Computed values

RPBE//r2SCAN+rVV10 run on solid CoCl2 (R-3m), etch reaction CoCl2(s) + 2 HNMe2(g) → Co(NMe2)2(g) + 2 HCl(g) (remark: only r2SCAN+rVV10 has a lab check's verdict) finished: ΔE_overall per atom removed = 2.69 eV
r2SCAN+rVV10 run on bulk LaCl3 (P63/m), etch reaction LaCl3(s) + HBr(g) → LaCl2Br(g) + HCl(g) finished: ΔE_overall per atom removed = 3.43 eV
ωB97M-V//r2SCAN+rVV10 run on NiF2 (110), reaction Ni* + 2 F* + CH3OH(g) → Ni vacancy + NiF(OCH3)(g) + HF(g) at a top Ni atom (originally bonded to 5 F), cell area 1.20 nm² (remark: r2SCAN+rVV10 missed its lab check on which materials etch) finished: ΔE_overall per atom removed = 5.80 eV
ωB97M-V//r2SCAN+rVV10 run on HfF4 (-111), reaction Hf* + 4 F* + 3 HCl(g) → Hf vacancy + HfFCl3(g) + 3 HF(g) at a top Hf atom (originally bonded to 6 F), cell area 1.78 nm² (remark: r2SCAN+rVV10 missed its lab check on which materials etch) finished: ΔE_overall per atom removed = 3.51 eV
ωB97M-V//r2SCAN+rVV10 run on α-AlF3(01-12) at its sixfold site, reaction Al* + 3 F* + 3 CH3SH(g) → Al vacancy + Al(SCH3)3(g) + 3 HF(g) at a top Al atom (originally bonded to 6 F), 1.92 nm² cell (remark: r2SCAN+rVV10 missed its lab check on which materials etch) finished: ΔE_overall per atom removed = 7.82 eV
ωB97M-V//r2SCAN+rVV10 run on fluorinated rutile SnO2(110), with 9.3 F per nm², reaction Sn* + 4 F* + HBr(g) → Sn vacancy + SnF3Br(g) + HF(g) at a top Sn atom (originally bonded to 5 O and 1 F), 1.29 nm² cell (remark: r2SCAN+rVV10 missed its lab check on which materials etch; sensitive to the slab's thickness) finished: ΔE_overall per atom removed = 5.35 eV
HSE06-D3(BJ)//r2SCAN+rVV10 run on bulk ZnF2 (P42/mnm), etch reaction ZnF2(s) + 2 CF3COOH(g) → Zn(CF3COO)2(g) + 2 HF(g) (remark: only r2SCAN+rVV10 has a lab check's verdict) finished: ΔE_overall per atom removed = 2.10 eV
ωB97M-V//r2SCAN+rVV10 run on fluorinated monoclinic HfO2(-111), with 18.3 F per nm², reaction Hf* + 4 F* + 2 Zn(C2H5)2(g) → Hf vacancy + HfF2(C2H5)2(g) + 2 ZnF(C2H5)(g) at a top Hf atom (originally bonded to 6 F; already out on the surface, 6.3 Å from its lattice site), in a rebuilt form of the surface, 1.31 nm² cell (remark: r2SCAN+rVV10 missed its lab check on which materials etch; the surface has many rebuilt forms, and lower ones may exist; the surface is metastable, as it has a lower form) finished: ΔE_overall per atom removed = 4.81 eV
r2SCAN+rVV10 run on β-PbF2(111), reaction Pb* + 2 F* + Zn(C2H5)2(g) → Pb vacancy + PbF(C2H5)(g) + ZnF(C2H5)(g) at a top Pb atom (originally bonded to 7 F), 1.35 nm² cell (remark: this method missed its lab check on which materials etch; may include a rearrangement of the surface; the vacancy's form may be peculiar to r2SCAN+rVV10) finished: ΔE_overall per atom removed = 3.17 eV
RPBE//r2SCAN+rVV10 run on clean (0001)-oriented α-Al2O3 slab, reaction Al* + 3 HCl(g) + 2 NMe3(g) → Al vacancy holding 3 H + AlCl3(NMe3)2(g) at a top Al atom (originally bonded to 3 O), cell area 1.37 nm² (remark: not checked against measurements) finished: ΔE_overall per atom removed = -2.56 eV
ωB97M-V//r2SCAN+rVV10 run on solid ZrF4 (C2/c), etch reaction ZrF4(s) + 2 CH3COOH(g) → ZrF2(CH3COO)2(g) + 2 HF(g) (remark: only r2SCAN+rVV10 has a lab check's verdict) finished: ΔE_overall per atom removed = 2.75 eV
HSE06-D3(BJ)//r2SCAN+rVV10 run on surface-fluorinated β-Ga2O3(010), 11.6 F nm⁻², reaction Ga* + 3 F* + 2 CF3COOH(g) → Ga vacancy + GaF(CF3COO)2(g) + 2 HF(g) at a top Ga atom (originally bonded to 3 F and 2 O), cell area 1.37 nm² (remark: r2SCAN+rVV10 missed its lab check on which materials etch; the surface is metastable, as it has a lower form) finished: ΔE_overall per atom removed = 3.98 eV